First-principles data

* bare NiSi(010), in the setting Pnma, whose b is the shortest axis, surface Ni atom (bonded to 4 Si, and to Ga of the adsorbate; 0.1 Å above the adsorbate-free surface's top heavy atom) beside reacted GaEt3 (split into C2H5Ga (on Ni) and 2 × C2H5 (on Si)), coverage 0.89 per nm²: PBEsol ΔSCF on r2SCAN+rVV10 geometries (remark: its lab check passed, but had no case like this; the thin slab distorts; the surface is metastable, as it has a lower form; other products may be lower) ΔBE(Ni 2p3/2) vs. the substrate peak -0.41 eV